Calculated properties

With PBEsol, we obtain for BaPbHfNbO6 (P4/nmm) an energy of formation of -2.8 eV per atom.